When the (010) Ge₃SSeTe surface (space group Cm) (8.0 Å thin film) is calculated with PBE, the IP is 4.95 eV.

We ran HSE06@PBE on neutral Vac_O (site 3 of 3) in ZrSn₃O₈ (space group Immm) (24-atom supercell) and found that its calculated largest energy gap near the Fermi level is 1.930 eV and its calculated HOMO-LUMO gap is 1.930 eV.

When PbCdTe₂ (space group R-3m) is calculated with PBE, the enthalpy of formation is -0.36 eV atom⁻¹.

We ran PBEsol on ThCr2Si2-type BaNi₂As₂ and found that its D(E) averaged from about 0.2 eV below to about 0.2 eV above E_F is 0.752 states/eV per atom.

When a sheet of Sb2TaNbS8 is calculated with PBE, the enthalpy of formation is -0.62 eV atom⁻¹.

We ran LDA on Al3InO6 (space group R3) and found that its total (electronic + ionic) dielectric constant is 11.1.

We ran PET-OMat-S (machine-learned potential) on Cs₃GaCl₆ (space group Fm-3m) and found that its atomic volume is 36.3 Å³ per atom.

We ran LDA on Li3TlTe3 (space group Pm-3m) (remark: doubtful: it includes the strain energy of another functional's geometry) and found that its enthalpy of formation is -0.48 eV atom⁻¹.

When Ti₂GeO₆ (space group C2) is calculated with SCAN (remark: doubtful: it includes the strain energy of another functional's geometry), the enthalpy of formation is -2.74 eV atom⁻¹.

We ran PBEsol on neutral Ti_Ta in TiTaO₄ (space group Cmmm) (24-atom supercell) and found that its net spin magnetisation per cell is 2.047 Bohr magnetons and its largest atomic spin magnetic moment is 0.347 Bohr magnetons.

We ran AM05 on ZnO and found that its calculated largest energy gap near the Fermi level is 0.747 eV and its calculated HOMO-LUMO gap is 0.747 eV. In experiments on it, the band gap is 3.3 eV (adamantine, 300 K).

When a 2D sheet of 1T-CrTe₂ (N = 3 layers) is calculated with rev-vdW-DF2, the mean nearest-neighbor separation is 2.684 Å, the thickness excluding van der Waals radii is 15.45 Å and the average spacing between adjacent layers is 6.130 Å.